{"compound": "InGaZnO4 (amorphous, low density, 5.24 g/cm³)", "system": "O atom (neighbours Ga at 1.94 Å (which has 5 O), Zn at 1.97 Å (4 O), Zn at 2.09 Å (4 O), In at 2.16 Å (5 O)), defect-free, quenched sample 1", "method": "r2SCAN ΔSCF", "remark": "not checked against measurements; a learned potential made the glass", "O 1s core-level binding energy shift relative to the O average in the defect-free film [eV]": 0.30}